First-principles data

| Compound | System | Functional | Remark | Result |
|---|---|---|---|---|
| exchange reaction WCl5(g) + SiH2Cl2(g) → WHCl4(g) + SiHCl3(g) | - | ωB97M-V//ωB97X-D3(BJ) | not checked against measurements; strong spin-orbit coupling is left out | molar reaction enthalpy ΔrH at T = 298 K -15.9 kJ/mol; reaction Gibbs free energy (T = 100 °C, p = 1 bar) -22.1 kJ/mol; reaction Gibbs free energy (T = 200 °C, p = 1 bar) -23.8 kJ/mol; reaction Gibbs free energy (T = 300 °C, p = 1 bar) -25.4 kJ/mol; reaction Gibbs free energy (T = 400 °C, p = 1 bar) -27.1 kJ/mol |
| the gas-phase reaction HfCl4 + HOSiH2OSiH2OH → Hf(OSiH2OSiH2OH)Cl3 + HCl | second reactant: a molecular model of a pair of neighbouring silanols; surface modeled: silica | PBE0-D3(BJ)//ωB97X-D3(BJ) | not checked against measurements; the new group bends back onto the metal, which a surface may not allow | molar reaction enthalpy ΔrH at T = 298 K -47.9 kJ/mol |
| gas-phase reaction Y(NEt2)3 + NH3 → Y(NH2)(NEt2)2 + HNEt2 | - | PBE0-D3(BJ) | not checked against measurements | ΔH(298 K) of reaction 11.3 kJ/mol; reaction entropy at 298 K and 1 bar 70 J/(mol K) |
| gas-phase ligand exchange Mo(CH2CHCH2)Cp(CO)2 + Zn(C2H5)2 → Mo(C2H5)Cp(CO)2 + Zn(CH2CHCH2)(C2H5) | - | ωB97M-V//ωB97X-D3(BJ) | not checked against measurements | molar reaction enthalpy ΔrH at T = 298 K 97.1 kJ/mol; reaction Gibbs free energy (T = 100 °C, p = 1 bar) 89.3 kJ/mol; reaction Gibbs free energy (T = 200 °C, p = 1 bar) 87.3 kJ/mol; reaction Gibbs free energy (T = 300 °C, p = 1 bar) 85.3 kJ/mol; reaction Gibbs free energy (T = 400 °C, p = 1 bar) 83.4 kJ/mol |
| gas-phase reaction cyclo[C(CH3)(SiI3)CHCHCHCH] → MeCp + SiI3 | - | optB88-vdW//PBE0-D3(BJ) | not checked against measurements | enthalpy change for the reaction at 298 K 230.2 kJ/mol |
| gas-phase reaction WOBr4 + SiH4 → W(O)HBr3 + SiH3Br | - | ωB97M-V//PBE0-D3(BJ) | not checked against measurements | ΔH(298 K) of reaction -21.8 kJ/mol; Gibbs free energy of reaction at 298 K and 1 bar -31 kJ/mol; Gibbs free energy of reaction at 500 K and 1 bar -38 kJ/mol; Gibbs free energy of reaction at 700 K and 1 bar -45 kJ/mol |
| exchange reaction Co(CH2CHCH2)(CO)3(g) + BH3(g) → CoH(CO)3(g) + BH2CH2CHCH2(g) | - | CCSD(T)//ωB97X-D3(BJ) | not checked against measurements; a large T1 diagnostic | molar reaction enthalpy ΔrH at T = 298 K 86.6 kJ/mol |
| exchange reaction BCl3(g) + Al(C2H5)3(g) → BCl2CH2CH3(g) + Al(C2H5)2Cl(g) | - | PBE0-D3(BJ)//ωB97X-D3(BJ) | not checked against measurements | molar reaction enthalpy ΔrH at T = 298 K -124.8 kJ/mol |
| gas-phase reaction AsH2(OtBu) → AsH + tBuOH | - | PBE0-D3(BJ) | not checked against measurements | ΔH(298 K) of reaction 123.5 kJ/mol; reaction entropy at 298 K and 1 bar 150 J/(mol K) |
| the gas-phase reaction Al(dmap)(CH3)2 → Al(CH3N(CH2)CH2CH(CH3)O)(CH3) + CH4 | dmap: 1-dimethylamino-2-propoxide | r2SCAN+rVV10//PBE0-D3(BJ) | not checked against measurements | enthalpy change for the reaction at 298 K 101.3 kJ/mol |
| exchange reaction SiHCl3(g) + Al(CH3)3(g) → SiCl3CH3(g) + AlH(CH3)2(g) | - | CCSD(T)//ωB97X-D3(BJ) | not checked against measurements | molar reaction enthalpy ΔrH at T = 298 K -17.3 kJ/mol |
| gas-phase reaction Al(iPr-amd)(CH3)2 → Al(CH3)2 + iPr-amd | iPr-amd: N,N'-diisopropylacetamidinate | CCSD(T)//PBE0-D3(BJ) | not checked against measurements | enthalpy change for the reaction at 298 K 511.0 kJ/mol |